AlZnCu2La (I-4m2, tetragonal) by DFT-r2SCAN → Zn 3d orbital occupancy per atom 9.9, DOS-weighted average of E − EF over occupied Zn 3d states -7.29 eV, Al 3p orbital occupancy per atom 2.7, DOS-weighted average of E − EF over occupied Al 3p states -2.59 eV
La2Co2Zn15 (R-3m) by DFT-r2SCAN → La 5d orbital occupancy per atom 3.3, DOS-weighted average of E − EF over occupied La 5d states -1.97 eV, La 4f orbital occupancy per atom 0.2, DOS-weighted average of E − EF over occupied La 4f states -1.56 eV, Co 3d orbital occupancy per atom 7.9, DOS-weighted average of E − EF over occupied Co 3d states -2.00 eV
Ga4Zn3Ca2Ge (P-4m2, tetragonal) by DFT-r2SCAN → Ge 4s orbital occupancy per atom 1.4, DOS-weighted average of E − EF over occupied Ge 4s states -8.88 eV, Ge 4p orbital occupancy per atom 3.0, DOS-weighted average of E − EF over occupied Ge 4p states -3.99 eV
AlRh4Hf3 (P4/mmm, tetragonal) by DFT-r2SCAN → Hf 5d orbital occupancy per atom 2.8, DOS-weighted average of E − EF over occupied Hf 5d states -3.54 eV, Rh 4d orbital occupancy per atom 8.3, DOS-weighted average of E − EF over occupied Rh 4d states -3.44 eV, Al 3p orbital occupancy per atom 2.3, DOS-weighted average of E − EF over occupied Al 3p states -3.78 eV
Pd2AgSn8 (C2/m) by DFT-r2SCAN → Sn 5p orbital occupancy per atom 2.4, DOS-weighted average of E − EF over occupied Sn 5p states -3.19 eV
ZnMn4C2As (P-6m2, hexagonal) by DFT-r2SCAN → Mn 3d orbital occupancy per atom 5.7, DOS-weighted average of E − EF over occupied Mn 3d states -2.82 eV, Zn 3d orbital occupancy per atom 10, DOS-weighted average of E − EF over occupied Zn 3d states -7.22 eV, C 2p orbital occupancy per atom 3.5, DOS-weighted average of E − EF over occupied C 2p states -5.03 eV
InRh7 (Fm-3m, cubic) by DFT-r2SCAN → Rh 4d orbital occupancy per atom 8.2, DOS-weighted average of E − EF over occupied Rh 4d states -2.76 eV, In 5s orbital occupancy per atom 1.0, DOS-weighted average of E − EF over occupied In 5s states -7.33 eV, In 5p orbital occupancy per atom 2.1, DOS-weighted average of E − EF over occupied In 5p states -3.97 eV
Ag4Au2In3 (P-1) by DFT-r2SCAN → Ag 4d orbital occupancy per atom 9.8, DOS-weighted average of E − EF over occupied Ag 4d states -5.14 eV, Au 5d orbital occupancy per atom 9.7, DOS-weighted average of E − EF over occupied Au 5d states -4.79 eV, In 5s orbital occupancy per atom 1.3, DOS-weighted average of E − EF over occupied In 5s states -5.90 eV
InMgBiBr6 (P-31c, trigonal) by r²SCAN+rVV10 → Br 4p orbital occupancy per atom 5.5, Br 4p-band center vs. VBM (occupied states) -2.54 eV
Pd8SiAs2 (C2/m, monoclinic) by DFT-r2SCAN → As 4p orbital occupancy per atom 3.4, DOS-weighted average of E − EF over occupied As 4p states -5.01 eV
Re2CuKO8 (P-3, trigonal) by DFT-r2SCAN → O 2p orbital occupancy per atom 4.8, O 2p-band center vs. VBM (occupied states) -5.04 eV
Ba2Pt4AgBi3 (P-4m2) by r²SCAN+rVV10 → Ba 5p orbital occupancy per atom 6.0, DOS-weighted average of E − EF over occupied Ba 5p states -13.58 eV, Pt 5d orbital occupancy per atom 9.2, DOS-weighted average of E − EF over occupied Pt 5d states -2.93 eV, Ag 4d orbital occupancy per atom 9.9, DOS-weighted average of E − EF over occupied Ag 4d states -4.46 eV
ZnIrLa (Pnma, orthorhombic) by DFT-r2SCAN → La 5d orbital occupancy per atom 2.4, DOS-weighted average of E − EF over occupied La 5d states -2.75 eV, La 4f orbital occupancy per atom 0.2, DOS-weighted average of E − EF over occupied La 4f states -1.89 eV, Ir 5d orbital occupancy per atom 8.3, DOS-weighted average of E − EF over occupied Ir 5d states -2.30 eV
Ni2PaAcSi2 (P-3m1, trigonal) by DFT-r2SCAN → Ac 6d orbital occupancy per atom 2.2, DOS-weighted average of E − EF over occupied Ac 6d states -2.71 eV, Ac 5f orbital occupancy per atom 0.4, DOS-weighted average of E − EF over occupied Ac 5f states -2.54 eV, Pa 6d orbital occupancy per atom 3.3, DOS-weighted average of E − EF over occupied Pa 6d states -3.12 eV
Ag9Hf (C2/m, monoclinic) by DFT-r2SCAN → Hf 5d orbital occupancy per atom 3.2, DOS-weighted average of E − EF over occupied Hf 5d states -2.52 eV, Ag 4d orbital occupancy per atom 9.8, DOS-weighted average of E − EF over occupied Ag 4d states -4.96 eV
CuMn2CrN (P-4m2, tetragonal) by DFT-r2SCAN → N 2p orbital occupancy per atom 4.3, DOS-weighted average of E − EF over occupied N 2p states -6.24 eV